DFT results

r²SCAN run on F occupying the oxygen site in amorphous 4:2:3 In-Ga-Zn oxide, charge +1, as a fluoride ion, with F bonded to Ga at 2.00 Å, In at 2.20 Å, In at 2.35 Å (remark: a learned potential made the glass) finished: largest harmonic vibrational wavenumber with only the defect atoms free to move = 399 1/cm, Bader charge on that F atom = -0.80 e
r²SCAN run on N on O's site in amorphous In-Ga oxide (In:Ga = 1:1), charge -1, as a nitride ion, with N bonded to Ga at 1.82 Å, Ga at 1.83 Å, In at 2.11 Å (remark: a learned potential made the glass) finished: largest harmonic vibrational wavenumber with only the defect atoms free to move = 836 1/cm, Bader charge on that N atom = -1.60 e
r²SCAN run on interstitial O in non-crystalline Ga-Zn oxide of metal ratio Ga:Zn = 1:5, charge -2, as an oxide ion, with O bonded to Ga at 1.85 Å, Ga at 1.88 Å, Zn at 1.96 Å (remark: a learned potential made the glass) finished: largest harmonic vibrational wavenumber with only the defect atoms free to move = 644 1/cm, Bader charge on that O atom = -1.33 e
r²SCAN run on N occupying the oxygen site in amorphous 5:1:3 In-Ga-Zn oxide, charge -1, as a nitride ion, with N bonded to Zn at 1.97 Å, In at 2.08 Å, In at 2.09 Å, In at 2.20 Å (remark: a learned potential made the glass) finished: largest harmonic vibrational wavenumber with only the defect atoms free to move = 674 1/cm, Bader charge on that N atom = -1.56 e
r²SCAN run on F occupying the oxygen site in amorphous 2:1:2 In-Ga-Zn oxide, charge -1, as a fluoride ion, with two electrons trapped near it, with F bonded to Ga at 1.93 Å, Zn at 2.19 Å, Zn at 2.28 Å (remark: a learned potential made the glass; in a larger cell the conduction band may take its electrons) finished: largest harmonic vibrational wavenumber with only the defect atoms free to move = 397 1/cm, Bader charge on that F atom = -0.81 e
r²SCAN run on N occupying the oxygen site in amorphous 1:3:2 In-Ga-Zn oxide, charge -1, as a nitride ion, with N bonded to Ga at 1.89 Å, Ga at 1.97 Å, In at 2.07 Å, In at 2.26 Å (remark: a learned potential made the glass) finished: largest harmonic vibrational wavenumber with only the defect atoms free to move = 768 1/cm, Bader charge on that N atom = -1.59 e
r²SCAN run on F-doped amorphous Ga-Zn-O (one F_O, Ga:Zn = 1:1), charge +1, as a fluoride ion, with F bonded to Ga at 1.94 Å, Ga at 1.98 Å, Zn at 2.43 Å (remark: a learned potential made the glass) finished: largest harmonic vibrational wavenumber with only the defect atoms free to move = 391 1/cm, Bader charge on that F atom = -0.79 e
r²SCAN run on F-doped amorphous In-Zn-O (one F_O, In:Zn = 1:2), charge +1, as a fluoride ion, with F bonded to Zn at 2.13 Å, Zn at 2.19 Å, Zn at 2.20 Å, Zn at 2.36 Å, Zn at 2.46 Å (remark: a learned potential made the glass) finished: largest harmonic vibrational wavenumber with only the defect atoms free to move = 282 1/cm, Bader charge on that F atom = -0.82 e
r²SCAN run on interstitial F in amorphous In-Ga-Zn oxide (In:Ga:Zn = 3:1:1), charge -1, as a fluoride ion, with F bonded to In at 2.15 Å, In at 2.27 Å (remark: a learned potential made the glass) finished: largest harmonic vibrational wavenumber with only the defect atoms free to move = 333 1/cm, Bader charge on that F atom = -0.79 e
r²SCAN run on F on O's site in amorphous In-Ga-Zn oxide (In:Ga:Zn = 1:2:1), charge -1, as a fluoride ion, with two electrons trapped near it, with F bonded to Zn at 2.02 Å, Ga at 2.04 Å (remark: a learned potential made the glass; the ion has left its site, so it's more like an interstitial near a neutral vacancy) finished: largest harmonic vibrational wavenumber with only the defect atoms free to move = 331 1/cm, Bader charge on that F atom = -0.81 e
r²SCAN run on F occupying the oxygen site in amorphous 3:2:1 In-Ga-Zn oxide, charge +1, as a fluoride ion, with F bonded to Ga at 2.09 Å, In at 2.26 Å, In at 2.32 Å (remark: a learned potential made the glass) finished: largest harmonic vibrational wavenumber with only the defect atoms free to move = 320 1/cm, Bader charge on that F atom = -0.80 e
r²SCAN run on F_O in low-density a-InGaZnO4 (5.24 g/cm³), charge -1, as a fluoride ion, with two electrons trapped near it, with F bonded to Zn at 1.92 Å, Zn at 2.35 Å, In at 2.41 Å (remark: a learned potential made the glass; in a larger cell the conduction band may take its electrons) finished: largest harmonic vibrational wavenumber with only the defect atoms free to move = 367 1/cm, Bader charge on that F atom = -0.79 e
r²SCAN run on interstitial Cl in amorphous In-Ga-Zn oxide (In:Ga:Zn = 10:1:1), charge -1, as a chloride ion, with Cl bonded to In at 2.48 Å, In at 2.51 Å (remark: a learned potential made the glass) finished: largest harmonic vibrational wavenumber with only the defect atoms free to move = 306 1/cm, Bader charge on that Cl atom = -0.66 e
r²SCAN run on F-doped amorphous Ga-Zn-O (one F_O, Ga:Zn = 5:1), charge +1, as a fluoride ion, with F bonded to Ga at 1.94 Å, Ga at 1.95 Å, Ga at 2.32 Å (remark: a learned potential made the glass) finished: largest harmonic vibrational wavenumber with only the defect atoms free to move = 407 1/cm, Bader charge on that F atom = -0.78 e
r²SCAN run on one added water molecule (whole or as two hydroxyls) in amorphous In-Zn oxide (In:Zn = 1:1), charge 0, as two hydroxyls, with O bonded to Zn at 1.99 Å, Zn at 2.12 Å, Zn at 2.47 Å, and O bonded to Zn at 2.02 Å, In at 2.22 Å, Zn at 2.36 Å (remark: a learned potential made the glass) finished: largest harmonic vibrational wavenumber with only the defect atoms free to move = 3744 1/cm, average Bader charge of those O atoms = -1.29 e
r²SCAN run on incorporated water (one molecule, as H2O or two hydroxyls) in amorphous In-Ga-Zn-O with [In]:[Ga]:[Zn] = 1:4:1, charge 0, as a whole molecule, with O bonded to In at 2.31 Å (remark: a learned potential made the glass) finished: largest harmonic vibrational wavenumber with only the defect atoms free to move = 3599 1/cm, Bader charge on that O atom = -1.28 e
r²SCAN run on F on O's site in amorphous In-Ga-Zn oxide (In:Ga:Zn = 2:3:1), charge -1, as a fluoride ion, with two electrons trapped near it, with F bonded to Ga at 1.90 Å, Zn at 2.20 Å, In at 2.22 Å (remark: a learned potential made the glass) finished: largest harmonic vibrational wavenumber with only the defect atoms free to move = 470 1/cm, Bader charge on that F atom = -0.80 e
r²SCAN run on a-In-Ga-Zn-O (In:Ga:Zn = 2:1:3) containing an F_i defect, charge -1, as a fluoride ion, with F bonded to Zn at 2.13 Å, Zn at 2.21 Å, In at 2.21 Å (remark: a learned potential made the glass) finished: largest harmonic vibrational wavenumber with only the defect atoms free to move = 341 1/cm, Bader charge on that F atom = -0.81 e
r²SCAN run on F on O's site in amorphous In-Ga-Zn oxide (In:Ga:Zn = 1:3:6), charge -1, as a fluoride ion, with two electrons trapped near it, with F bonded to Ga at 1.86 Å, Zn at 2.23 Å, Zn at 2.33 Å (remark: a learned potential made the glass; in a larger cell the conduction band may take its electrons) finished: largest harmonic vibrational wavenumber with only the defect atoms free to move = 458 1/cm, Bader charge on that F atom = -0.80 e
r²SCAN run on chlorine incorporated in place of oxygen in the amorphous In2O3 network, charge -1, as a chloride ion, with two electrons trapped near it, with Cl bonded to In at 2.48 Å, In at 2.53 Å, In at 2.85 Å (remark: a learned potential made the glass; the ion has left its site, so it's more like an interstitial near a neutral vacancy; in a larger cell the conduction band may take its electrons) finished: largest harmonic vibrational wavenumber with only the defect atoms free to move = 330 1/cm, Bader charge on that Cl atom = -0.67 e
r²SCAN run on incorporated water (one molecule, as H2O or two hydroxyls) in amorphous In-Ga-Zn-O with [In]:[Ga]:[Zn] = 4:1:1, charge 0, as two hydroxyls, with O bonded to Ga at 2.04 Å, In at 2.34 Å, In at 2.38 Å, and O bonded to In at 2.21 Å, In at 2.24 Å, In at 2.28 Å (remark: a learned potential made the glass) finished: largest harmonic vibrational wavenumber with only the defect atoms free to move = 3647 1/cm, average Bader charge of those O atoms = -1.29 e
r²SCAN run on F-doped amorphous In-Ga-O (one F_O, In:Ga = 3:1), charge -1, as a fluoride ion, with two electrons trapped near it, with F bonded to Ga at 1.85 Å, In at 2.15 Å (remark: a learned potential made the glass; in a larger cell the conduction band may take its electrons) finished: largest harmonic vibrational wavenumber with only the defect atoms free to move = 500 1/cm, Bader charge on that F atom = -0.79 e
r²SCAN run on interstitial F in amorphous In-Ga oxide (In:Ga = 1:2), charge -1, as a fluoride ion, with F bonded to Ga at 2.00 Å, In at 2.17 Å (remark: a learned potential made the glass) finished: largest harmonic vibrational wavenumber with only the defect atoms free to move = 391 1/cm, Bader charge on that F atom = -0.80 e
r²SCAN run on interstitial Cl in non-crystalline In-Zn oxide of metal ratio In:Zn = 2:1, charge -1, as a chloride ion, with Cl bonded to Zn at 2.21 Å, In at 2.80 Å (remark: a learned potential made the glass) finished: largest harmonic vibrational wavenumber with only the defect atoms free to move = 280 1/cm, Bader charge on that Cl atom = -0.65 e
r²SCAN run on Cl-doped amorphous In-Ga-O (one Cl_O, In:Ga = 1:5), charge -1, as a chloride ion, with two electrons trapped near it, with Cl bonded to Ga at 2.47 Å, In at 2.52 Å (remark: a learned potential made the glass; in a larger cell the conduction band may take its electrons) finished: largest harmonic vibrational wavenumber with only the defect atoms free to move = 243 1/cm, Bader charge on that Cl atom = -0.65 e
r²SCAN run on Cl-doped amorphous In-Ga-O (one Cl_O, In:Ga = 2:1), charge -1, as a chloride ion, with two electrons trapped near it, with Cl bonded to Ga at 2.19 Å, Ga at 2.59 Å (remark: a learned potential made the glass; in a larger cell the conduction band may take its electrons) finished: largest harmonic vibrational wavenumber with only the defect atoms free to move = 342 1/cm, Bader charge on that Cl atom = -0.65 e
r²SCAN run on F on O's site in amorphous In-Ga-Zn oxide (In:Ga:Zn = 5:1:6), charge -1, as a fluoride ion, with two electrons trapped near it, with F bonded to In at 2.29 Å, In at 2.37 Å, In at 2.40 Å (remark: a learned potential made the glass; the ion has left its site, so it's more like an interstitial near a neutral vacancy; in a larger cell the conduction band may take its electrons) finished: largest harmonic vibrational wavenumber with only the defect atoms free to move = 269 1/cm, Bader charge on that F atom = -0.83 e